Computed values

ωB97X-D3(BJ) gives gaseous TaCl2Br2 (name: dibromodichlorotantalum) a zero-point energy of 0.112 eV, a lowest harmonic wavenumber of 58 cm-1 and a highest harmonic wavenumber of 413 cm-1.
ωB97X-D3(BJ) predicts that gaseous SnMe(SiH3)⁺ (doublet, rearranged, cation of: methyl(silyl)tin) has a zero-point energy of 1.672 eV.
ωB97X-D3(BJ) gives gaseous As(OEt)3⁺ (doublet, cation of: triethoxyarsine) a zero-point energy of 5.812 eV.
ωB97X-D3(BJ) gives gaseous In(OSiH3)⁻ (doublet, anion of: (siloxo)indium) a zero-point energy of 0.761 eV, a lowest harmonic wavenumber of 54 cm-1 and a highest harmonic wavenumber of 2152 cm-1.
ωB97X-D3(BJ) gives gaseous Fe(CO)3(NMe3)⁻ (doublet, anion of: tricarbonyl(trimethylamine)iron) a zero-point energy of 3.988 eV.
ωB97X-D3(BJ) predicts that gaseous MoCp(NO) (name: (cyclopentadienyl)(nitrosyl)molybdenum) (remark: a ground state's spin is unsure) has a zero-point energy of 2.512 eV.
ωB97X-D3(BJ) predicts that gaseous WF5(NH2) (name: amidopentafluorotungsten) has a zero-point energy of 1.049 eV.
ωB97X-D3(BJ) predicts that gaseous SnMe3(NCO) (name: (isocyanato)trimethyltin) has a zero-point energy of 3.320 eV.
ωB97X-D3(BJ) predicts that gaseous Si(CH2SiMe3)(OMe)3⁺ (doublet, in loosely held pieces, cation of: trimethoxy(trimethylsilylmethyl)silane) has a zero-point energy of 7.242 eV.
ωB97X-D3(BJ) gives gaseous SiHClI⁻ (singlet, anion of: chloroiodosilyl radical) a zero-point energy of 0.265 eV.
ωB97X-D3(BJ) predicts that gaseous Sn(iPr) (name: isopropyltin) has a zero-point energy of 2.513 eV.
ωB97X-D3(BJ) gives gaseous GaH2⁻ (singlet, anion of: gallium dihydride) a zero-point energy of 0.224 eV.
ωB97X-D3(BJ) predicts that gaseous GeCl2(OH) (name: dichloro(hydroxo)germanium) has a zero-point energy of 0.441 eV, a lowest harmonic wavenumber of 130 cm-1 and a highest harmonic wavenumber of 3864 cm-1.
ωB97X-D3(BJ) gives gaseous InCl3(py)⁻ (doublet, anion of: trichloro(pyridine)indium) a zero-point energy of 2.472 eV.
ωB97X-D3(BJ) gives gaseous AlBr3(thf)⁺ (doublet, cation of: tribromo(tetrahydrofuran)aluminium) a zero-point energy of 3.378 eV.
ωB97X-D3(BJ) gives gaseous SiH(NiPr2) (name: (diisopropylamido)hydridosilicon) a zero-point energy of 5.582 eV.
ωB97X-D3(BJ) gives gaseous Ga(OH)2⁻ (singlet, anion of: dihydroxogallium) a zero-point energy of 0.696 eV, a lowest harmonic wavenumber of 208 cm-1 and a highest harmonic wavenumber of 3886 cm-1.
ωB97X-D3(BJ) predicts that gaseous MoO2Cl2(SMe2)⁺ (doublet, rearranged, cation of: dichloro(dimethyl sulfide)dioxomolybdenum) has a zero-point energy of 2.406 eV.
ωB97X-D3(BJ) predicts that gaseous SnH(NH2)2 (name: diamidohydridotin) has a zero-point energy of 1.537 eV, a lowest harmonic wavenumber of 121 cm-1 and a highest harmonic wavenumber of 3654 cm-1.
ωB97X-D3(BJ) predicts that gaseous ZrCl3Br (name: bromotrichlorozirconium) has a zero-point energy of 0.129 eV, a lowest harmonic wavenumber of 83 cm-1 and a highest harmonic wavenumber of 441 cm-1.
ωB97X-D3(BJ) predicts that gaseous RuCl(NH2) (name: amidochlororuthenium) has a zero-point energy of 0.679 eV, a lowest harmonic wavenumber of 67 cm-1 and a highest harmonic wavenumber of 3665 cm-1.
ωB97X-D3(BJ) gives gaseous Ga(EtCp)Me2⁺ (doublet, rearranged, cation of: (ethylcyclopentadienyl)dimethylgallium) a zero-point energy of 5.765 eV.
ωB97X-D3(BJ) gives gaseous Ta(NEtMe)3⁻ (doublet, anion of: tris(ethylmethylamido)tantalum) (remark: the ion is at best metastable) a zero-point energy of 8.940 eV.
ωB97X-D3(BJ) gives gaseous HfCpBr3⁻ (doublet, anion of: tribromo(cyclopentadienyl)hafnium) a zero-point energy of 2.332 eV.
ωB97X-D3(BJ) predicts that gaseous ZrCl3(OMe)⁻ (doublet, anion of: trichloro(methoxo)zirconium) has a zero-point energy of 1.201 eV.
ωB97X-D3(BJ) predicts that gaseous [(AlF3)2]⁻ (doublet, rearranged, anion of: aluminium trifluoride dimer) has a zero-point energy of 0.425 eV, a lowest harmonic wavenumber of 9 cm-1 and a highest harmonic wavenumber of 843 cm-1.
ωB97X-D3(BJ) gives gaseous Ga(AsH3)⁺ (singlet, cation of: (arsine)gallium) a zero-point energy of 0.655 eV, a lowest harmonic wavenumber of 145 cm-1 and a highest harmonic wavenumber of 2359 cm-1.
ωB97X-D3(BJ) predicts that gaseous SnClBr3⁺ (doublet, cation of: tribromochlorotin) has a zero-point energy of 0.103 eV, a lowest harmonic wavenumber of 55 cm-1 and a highest harmonic wavenumber of 450 cm-1.
ωB97X-D3(BJ) predicts that gaseous SiH3O (name: siloxy radical) has a zero-point energy of 0.714 eV, a lowest harmonic wavenumber of 511 cm-1 and a highest harmonic wavenumber of 2261 cm-1.
ωB97X-D3(BJ) predicts that gaseous Ti(C5Me5)(OMe)3⁻ (doublet, anion of: trimethoxo(pentamethylcyclopentadienyl)titanium) has a zero-point energy of 9.423 eV.
ωB97X-D3(BJ) predicts that gaseous OsF5⁻ (quintet, anion of: osmium pentafluoride) has a zero-point energy of 0.267 eV, a lowest harmonic wavenumber of 136 cm-1 and a highest harmonic wavenumber of 648 cm-1.
ωB97X-D3(BJ) predicts that gaseous CClI (name: chloroiodomethylene) has a zero-point energy of 0.101 eV.